Within PBEsol, polar orthorhombic (Pca21) Hf0.75Zr0.25O2 with Si on 6.25% of the cation sites (stress-free, one quasi-random Hf23Zr7Si2O64 cell) is found to have an ε_r^S (static, mean) of 25.9, a static dielectric tensor component ε_11 at fixed strain, with 1 along the long axis a of 20.1, a low-frequency dielectric constant along [010], clamped cell of 29.0 and a static relative permittivity ε_r along the polar c-axis at constant strain of 28.7. Within LDA, rock-salt MgO with 4 Ba for Mg in 16 formula units (one quasi-random cell, stress-free, space group P1, pseudocubic axes a ≤ b ≤ c, single domain at 0 K and fixed strain) (remark: the same calculation in r2SCAN+rVV10 missed its lab check; the rock-salt cell is probably only metastable; the rock-salt cell is partly reconstructed; r2SCAN+rVV10 misses the rise in permittivity seen in real (Be,Mg)O films) is found to have a directionally averaged static relative permittivity ε_r of 13.7, a static ε_r along b of 12.2 and a static relative permittivity along the c axis of 14.6. La/Na co-substituted Sr5Ti4O13 (Ruddlesden-Popper phase, 1 La and 1 Na replacing Sr in 2 f.u.) (lowest-energy ordering found, zero-stress cell, space group P1, in-plane axes of the ideal RP cell labeled a ≤ b, single domain at 0 K under fixed strain) was studied in r²SCAN+rVV10 with PBEsol's Born charges and ε∞ (remark: this method missed its lab check; a very soft mode makes the permittivity uncertain along one axis; functionals disagree on whether it's polar; the cell is polar, so this may be a frozen ferroelectric's response), where its directionally averaged static relative permittivity ε_r equals 144, its static dielectric tensor component ε_aa equals 183, its static ε_r along b equals 220 and its static relative permittivity along the c axis equals 28.2. Within r²SCAN+rVV10, polar orthorhombic (Pca21) ZrO2 with N on 1.56% of the anion sites and Cl on 1.56% of the anion sites (stress-free, Zr32O62NCl cell) is found to have an ε_r^S (static, mean) of 25.4, a static dielectric tensor component ε_11 at fixed strain, with 1 along the long axis a of 21.9, a low-frequency dielectric constant along [010], clamped cell of 26.9 and a static relative permittivity ε_r along the polar c-axis at constant strain of 27.5.